Calculated properties

Crystal & Symmetry & Case & Functional & Lowest As–Zn antisite pair formation energy [eV] \\
\hline
ZnNaAs & P4/nmm & elements: As and Zn & r²SCAN & 3.53 \\